Compound; Symmetry; System; Functional; Remark; Result
CuAl2-type iron distannide; -; (101) surface plane, 10.2 Å thick film; PBEsol; not the ground state; "DOS within ~0.2 eV of EF 0.716 states/eV per atom; spin polarisation in the vicinity of the Fermi level -37.13 %; largest on-site spin moment 2.052 μB"
1T-NiTe2; P-3m1; (10-10) surface, 13.3 Å film; PBEsol; -; DOS within ~0.2 eV of EF 0.545 states/eV per atom
B2 ScAg; Pm-3m, No. 221; -; PBEsol; -; "DOS within ~0.2 eV of EF 0.819 states/eV per atom; ⟨vF⟩ 4.506 10⁵ m/s"
ZrVC2; R-3m; (11-20) surface, 6.2 Å film; PBEsol; -; DOS within ~0.2 eV of EF 0.410 states/eV per atom
Cr2 In1; I4/mmm, No. 139; (110) surface plane, 8.5 Å thick film; r2SCAN; -; DOS within ~0.2 eV of EF 0.602 states/eV per atom
Mo2 Ti1; P2_1/m, No. 11; (010) surface plane, 6.6 Å thick film; PBE; -; DOS within ~0.2 eV of EF 1.092 states/eV per atom
MnP-type NiSi; Pnma; (100) surface, 12.8 Å film; PBEsol; -; DOS within ~0.2 eV of EF 0.427 states/eV per atom
tetragonal lanthanum dicarbide; -; -; LDA; -; "DOS within ~0.2 eV of EF 0.350 states/eV per atom; ⟨vF⟩ 7.149 10⁵ m/s"
Hf1 Mo1 N2; P-6m2, No. 187; -; PW91; -; "DOS within ~0.2 eV of EF 0.419 states/eV per atom; ⟨vF⟩ 4.769 10⁵ m/s"
ferric oxychloride; Pmmn, No. 59; 2D sheet, 2-layer-thick film; rev-vdW-DF2; not the ground state; "DOS within ~0.2 eV of EF 1.039 states/eV per atom; spin polarisation in the vicinity of the Fermi level -45.68 %; largest on-site spin moment 3.358 μB"
chromium antimony trisulfide; P3m1, No. 156; 2D sheet, 1-layer slab; rev-vdW-DF2; -; "DOS within ~0.2 eV of EF 0.462 states/eV per atom; spin polarisation in the vicinity of the Fermi level 92.97 %; largest on-site spin moment 2.874 μB"
Co2 Ni1 Si6; I4/mmm, No. 139; (100) surface plane, 7.5 Å thick film; PBEsol; doubtful: the cell's symmetry or starting geometry may have kept it from a lower structure; DOS within ~0.2 eV of EF 0.526 states/eV per atom